Calculated properties

According to PET-MAD-S 1.6 (machine-learned potential), MgZr2Pt9 in P4/mmm (+2% biaxial strain in the (110) plane) has an energy relative to the unstrained cell of 10.90 meV/atom and a mean in-plane stress, positive in tension of 5.401 GPa.
According to DFT-PBEsol, Zn4InAlO7 in P63/mmc (uniaxial [1-100] strain of -2.4%, laterally clamped) has an energy relative to the unstrained cell of 5.960 meV/atom and a uniaxial stress, positive in tension of -5.780 GPa.
At the PET-OMAD-S (machine-learned potential) level, Rb2K2AuBr2Cl in P2/m (+3.6% biaxial strain in (001), no Poisson relaxation) shows an energy relative to the unstrained cell of 8.302 meV/atom and a mean in-plane stress, positive in tension of 0.950 GPa.
According to SevenNet-l3i5+D3(BJ) (machine-learned potential), Sb8S9 in R-3m (-0.8% strain applied along the [1-100] axis) has an energy relative to the unstrained cell of 0.195 meV/atom and a uniaxial stress, positive in tension of -0.320 GPa.
At the Stillinger-Weber (force field) level, hexagonal CdS (+1% strain applied along the [1-100] axis) shows an energy relative to the unstrained cell of 0.805 meV/atom and a uniaxial stress, positive in tension of 1.038 GPa.
According to PET-OMAD-S (machine-learned potential), FeSbTe in P21/c (+1.5% uniaxial strain along [100]) has an energy relative to the unstrained cell of 2.397 meV/atom and a uniaxial stress, positive in tension of 2.648 GPa.
According to PET-OMAD-S+D3(BJ) (machine-learned potential), AgCd2GaS4 in Pmn21 (uniaxial [001] strain of -3.6%, laterally clamped) has an energy relative to the unstrained cell of 10.10 meV/atom and a uniaxial stress, positive in tension of -4.074 GPa.
At the PET-OMAD-S (machine-learned potential) level, zincblende CdSe (uniaxial [111] strain of +2.25%, laterally clamped) shows an energy relative to the unstrained cell of 3.539 meV/atom and a uniaxial stress, positive in tension of 1.775 GPa.
According to DFT (r2SCAN), ordered In0.75Ga0.25As0.5Sb0.5 in Pmm2 (+1% strain applied along the [010] axis) has an energy relative to the unstrained cell of 0.719 meV/atom and a uniaxial stress, positive in tension of 0.742 GPa.
At the DFT-PBEsol level, RuAsSe in P21 (biaxial ε∥ = +1%, (001) plane) shows an energy relative to the unstrained cell of 3.613 meV/atom and a mean in-plane stress, positive in tension of 3.387 GPa.
At the MACE-MPA-0+D3(BJ) (machine-learned potential) level, La2YScO6 in P21/c (-0.8% biaxial strain in the (001) plane) shows an energy relative to the unstrained cell of 1.503 meV/atom and a mean in-plane stress, positive in tension of -2.128 GPa.
According to DFT-PBEsol, In2GaS in Cmcm (biaxial ε∥ = -1%, (010) plane) (remark: doubtful) has an energy relative to the unstrained cell of 1.564 meV/atom.
According to PET-MAD-S 1.6 (machine-learned potential), GaAl3BP5 in R3m (biaxial ε∥ = -0.5%, (10-10) plane) has an energy relative to the unstrained cell of 0.478 meV/atom and a mean in-plane stress, positive in tension of -0.898 GPa.
According to DFT (r2SCAN), a sheet of CuCl2 (+2.4% uniaxial strain in its plane, at right angles to a shortest lattice vector) has an energy relative to the unstrained cell of 0.322 meV/atom and a uniaxial stress, positive in tension of 0.263 N/m.
According to MACE-MPA-0 (machine-learned potential), B11 TiCu (strained +0.75% in shear between [001] and [100]) has an energy relative to the unstrained cell of 0.214 meV/atom and a shear stress of 0.636 GPa.
According to GAM, Hg3Zn3SSe5 in P3m1 (biaxial ε∥ = +1.2%, (0001) plane) has an energy relative to the unstrained cell of 1.623 meV/atom and a mean in-plane stress, positive in tension of 0.895 GPa.
At the MACE-MPA-0 (machine-learned potential) level, LaIrAs in I41md (-4.5% strain applied along the [100] axis) shows an energy relative to the unstrained cell of 10.61 meV/atom and a uniaxial stress, positive in tension of -3.420 GPa.
According to PET-OMat-S (machine-learned potential), Ruddlesden-Popper Sr2TiO4 (uniaxial [110] strain of +4.5%, laterally clamped) has an energy relative to the unstrained cell of 17.88 meV/atom and a uniaxial stress, positive in tension of 8.707 GPa.
At the PET-OMAD-S (machine-learned potential) level, NiIr5 in Cmmm (biaxial ε∥ = +2%, (001) plane) shows an energy relative to the unstrained cell of 18.68 meV/atom and a mean in-plane stress, positive in tension of 10.75 GPa.
According to DFT-PBEsol, Cd2InSbO6 in R3 (+2.25% strain applied along the [0001] axis) has an energy relative to the unstrained cell of 2.388 meV/atom and a uniaxial stress, positive in tension of 2.935 GPa.
At the DFT (r2SCAN) level, rocksalt CdO (+0.75% strain applied along the [001] axis) shows an energy relative to the unstrained cell of 0.300 meV/atom and a uniaxial stress, positive in tension of 1.062 GPa.
According to r2SCAN+D3(BJ), Mg2CdSn3O6 in Cm (+2.25% shear strain between [100] and [010]) has an energy relative to the unstrained cell of 0.220 meV/atom and a shear stress of 0.183 GPa.
At the r2SCAN+D3(BJ) level, Sn3S2Te4 in P3m1 (uniaxial [11-20] strain of +4.5%, laterally clamped) (remark: doubtful) shows an energy relative to the unstrained cell of 12.73 meV/atom.
At the SevenNet-0 (machine-learned potential) level, RbMg4Sb3 in P4/mmm (-0.5% strain applied along the [001] axis) shows an energy relative to the unstrained cell of 0.051 meV/atom and a uniaxial stress, positive in tension of -0.106 GPa.
At the DFT (r2SCAN) level, CoIn3 in P42/mnm (uniaxial [110] strain of +2.25%, laterally clamped) shows an energy relative to the unstrained cell of 4.592 meV/atom and a uniaxial stress, positive in tension of 3.177 GPa.
According to DFT (r2SCAN), B6PBi3Sb2 in P3m1 (+2.4% strain applied along the [1-100] axis) has an energy relative to the unstrained cell of 5.646 meV/atom and a uniaxial stress, positive in tension of 4.203 GPa.
At the PET-OMat-S (machine-learned potential) level, Re3Ru in Imm2 (-1.2% uniaxial strain along [001]) shows an energy relative to the unstrained cell of 2.981 meV/atom and a uniaxial stress, positive in tension of -5.343 GPa.
At the vdW-DF2 level, ordered MgSn0.5Si0.5N2 in I-4 (-4.5% biaxial strain in (001), no Poisson relaxation) shows an energy relative to the unstrained cell of 53.66 meV/atom and a mean in-plane stress, positive in tension of -16.12 GPa.
At the BEEF-vdW level, HgZnSe2 in Cm (+0.75% uniaxial strain along [11-20]) shows an energy relative to the unstrained cell of 0.140 meV/atom and a uniaxial stress, positive in tension of 0.307 GPa.
According to DFT (r2SCAN), ordered Si0.3Ge0.7 in I-4m2 (+1.6% strain applied along the [100] axis) has an energy relative to the unstrained cell of 2.428 meV/atom and a uniaxial stress, positive in tension of 2.295 GPa.
At the MACE-MPA-0 (machine-learned potential) level, Ta2O5 in Cmmm (+1.8% shear strain between [001] and [100]) shows an energy relative to the unstrained cell of 0.991 meV/atom and a shear stress of 1.241 GPa.
According to PET-MAD-S 1.6 (machine-learned potential), CdGa4Sb4Se in R3m (biaxial ε∥ = -1.6%, (0001) plane) has an energy relative to the unstrained cell of 4.871 meV/atom and a mean in-plane stress, positive in tension of -1.737 GPa.